DFT results

δ-Ni$_{2}$Si(100) slab with one atom of its terminating Ni plane replaced by P, unit cell with b < a < c
functional: BEEF-vdW on rescaled rev-vdW-DF2 geometries
remark: the same calculation in rev-vdW-DF2 missed its lab check on pure metals; the clean slab may be magnetic; metastable, as the impurity lies lower away from the site
substitution energy (P taken from gaseous PH3 minus 3/2 H2, Ni returned to ferromagnetic solid Ni): -0.30 eV

amorphous In-Ga-Zn-O (In:Ga:Zn = 3:1:1), O atom (neighbours In at 2.11 Å (which has 5 O), In at 2.14 Å (4 O), In at 2.18 Å (6 O); 3.23 Å from the defect) at an O vacancy (charge +1; the missing O was bonded to 4 In; nearest metals In at 1.9 Å, In at 2.1 Å, In at 2.3 Å, In at 2.8 Å and Zn at 3.8 Å)
functional: LAK on r2SCAN geometries
remark: not checked against measurements; a learned potential made the glass; the structure isn't a minimum in HSE06; this form is never the stable one in HSE06
isotropic ¹⁷O hyperfine coupling: -59.1 MHz
principal ¹⁷O hyperfine value (smallest in size): -44.4 MHz
principal ¹⁷O hyperfine value (middle in size): -44.8 MHz
principal ¹⁷O hyperfine value (largest in size): -88.2 MHz

gaseous NiPr2, name: diisopropylaminyl radical
functional: PBE0-D3(BJ)//ωB97X-D3(BJ)
remark: not checked against measurements
vertical ionization energy: 8.70 eV
adiabatic ionization energy (the cation is rearranged): 5.16 eV
vertical electron affinity: 0.35 eV
anion vertical detachment energy: 0.75 eV

hydroxylated monoclinic ZrO2(-111), with 4.5 bridging OH per nm², reaction C4H12NOSi* + H2 → C4H13NOSi + H* at a full inhibitor layer of bis(dimethylamino)dimethylsilane (bound by SiMe2(NMe2)2 + H* → SiC4H12N* + C2H7N; 2.3 per nm²), 1.33 nm² cell
functional: rev-vdW-DF2//r2SCAN+rVV10
remark: r2SCAN+rVV10 missed its lab check on layers' densities and losses
reaction energy (from the separated reactants to the adsorbed products): 1.46 eV

otherwise H-covered Si(111), reaction CH3* + H* → CH4(g) (recombinative desorption) at two neighbouring top atoms (Si-CH3 and Si-H), 1.15 nm² cell
functional: r2SCAN+rVV10
remark: this method missed its lab check on barriers; a state with two lone dangling bonds may have a lower, spin-polarized form
activation barrier: 3.15 eV
reverse barrier (from the adsorbed products): 1.11 eV

a-SiCN:H (21 at.% H, Si$_{46}$N$_{32}$C$_{26}$H$_{28}$), reaction Si-N + NH3 → Si-NH2 + H-N of one molecule with one Si-N bond, single representative site, d(Si–N) = 1.81 Å, attacked Si coordination: 3 N + 1 C, leaving N coordination: 3 Si, ∠Si–N–Si = 113° and 121° to the breaking bond
functional: r2SCAN+rVV10
remark: not checked against measurements; the glass is a bond-switching model; this glass's gap and easiest reactions may be those of defects
energy of the molecule beside the bond before it reacts (relative to the free gas and the empty glass): 0.23 eV

hydroxylated m-HfO$_{2}$(-111) with 2.3 terminal and 2.3 bridging OH groups per nm², band of the bend of OH bonded to two Hf (mixed with the Hf-O stretch of OH bonded to two Hf; the 3rd highest in wavenumber of 3 such; one mode per cell) at the reacting site before the step O-HfCl3* + H2O → O-HfCl2(OH)* + HCl (earlier: HfCl4 binds at O-H and loses Cl as HCl), simulation cell of 1.3 nm²
functional: rev-vdW-DF2
remark: such values missed their lab check in r2SCAN+rVV10
harmonic wavenumber: 477 cm-1

breaking of the silicon–silicon bond in Si(GeH$_{3}$)$_{2}$(OH)-SiH$_{3}$ (a molecular model of SiGe) by the HF$_{2}$⁻ ion in water, plus 3 explicit H2O, etchant conc. 1 M, proceeding associatively
functional: PBE0-D3(BJ)/SMD//B3LYP-D4
remark: this method missed its lab check
Gibbs energy of the reactant complex relative to the separated reactants (25 °C): 17.0 kJ/mol
Gibbs energy of the first transition state relative to the separated reactants (Si-F forms and 2 H transfers, 25 °C): 58.3 kJ/mol
Gibbs energy of the first intermediate relative to the separated reactants (adduct, 25 °C): 43.5 kJ/mol
Gibbs energy of the second transition state relative to the separated reactants (Si-Si breaks, 25 °C): 80.6 kJ/mol
Gibbs energy of the second intermediate relative to the separated reactants (with the bond broken and a new group on the center, 25 °C): 73.7 kJ/mol
Gibbs energy of the product complex relative to the separated reactants (25 °C): -59.9 kJ/mol

HCl + Zn(OH)(OGa(OH)$_{2}$(H$_{2}$O))(H$_{2}$O)$_{2}$ → GaCl(OH)$_{2}$(H$_{2}$O) + Zn(OH)$_{2}$(H$_{2}$O)$_{2}$ in aqueous solution, 1 mol dm⁻³ in pure water, undissociated forms, no explicit solvent
functional: r2SCAN-D4/SMD//B3LYP-D4
remark: checked against only a few measurements
Gibbs energy of reaction at 25 °C: 6.6 kJ/mol

HfBe2 (P6/mmm)
functional: r2SCAN + SOC
remark: not checked against measurements; the lattice has imaginary phonons at 295 K in one or more functionals
Fermi surface area summed over both spins: 33.6 Å⁻²
mean Fermi velocity: 5.60 ×10⁵ m/s
density of states at the Fermi level: 0.499 states/(eV atom)

InGaZnO4 (P2/m), Zn on Ga's site, Ga and Zn ordered in rows, charge -1, atom: O with 1 Ga at 1.86 Å and 3 Zn at 1.95 to 2.21 Å, 2.0 Å from the defect
functional: r2SCAN ΔSCF
remark: such values missed their lab check
core-level O 1s binding-energy shift (relative to the same site in the perfect crystal): -0.78 eV
core-level O 1s binding-energy shift (relative to the mean over O's sites in the perfect crystal): -0.52 eV
initial-state part of the O 1s shift (relative to the same site in the perfect crystal): -0.74 eV
final-state (screening) part of the O 1s shift (relative to the same site in the perfect crystal): -0.04 eV

a-Ga$_{2}$O$_{3}$, Ga atom (bonded to 5 O; to 4 O without the defect; 3.55 Å from the defect) at an O vacancy holding one H (charge -1; as H on metal; the missing O was bonded to 3 Ga; nearest metals Ga at 1.3 Å, Ga at 1.6 Å, Ga at 2.6 Å, Ga at 3.5 Å and Ga at 3.5 Å)
functional: r²SCAN
remark: such values missed their lab check; a learned potential made the glass; metals trap two of the electrons, and in HSE06 such forms are almost never as stable as charge +1
quadrupole coupling C_Q of ⁷¹Ga: 31.5 MHz
field-gradient asymmetry η: 0.29